First-principles data

compound  symmetry  measured  method  result
KB$_{5}$C  P4/mmm  -  r2SCAN  computed band gap 0.00 eV
potassium molybdenum oxide (K$_{3}$Mo$_{6}$O$_{16}$)  Pmma  -  r2SCAN  density 5.28 g/cm³; energy above competing phases 97 meV/atom; cohesive energy 5.37 eV/atom; states at Fermi level 0.18 per eV per atom
hexagonal B2Hf2Zn  P-6m2, no. 187  -  PBE  density 10.56 g/cm³; energy above competing phases 75 meV/atom; cohesive energy 5.89 eV/atom; states at Fermi level 0.54 per eV per atom
goethite (FeO(OH))  Pnma  -  r²SCAN+U  magnetic moment 0.00 μB/atom
Li2BaSnS4  I-42m  density 3.52 g/cm³ (tetragonal, calculated from X-ray cell)  r²SCAN+rVV10  density 3.51 g/cm³; energy above competing phases -35 meV/atom; cohesive energy 4.12 eV/atom
cesium manganese fluoride  R$\bar{3}$m  -  r2SCAN  density 4.69 g/cm³; energy above competing phases 10 meV/atom; cohesive energy 4.28 eV/atom
Li$_{5}$V$_{3}$Te$_{7}$O$_{30}$  P1  -  r²SCAN+U  formation energy -1.57 eV/atom
iron beryllium boride (Fe$_{4}$BeB)  P4/mcc  -  r2SCAN  computed band gap 0.00 eV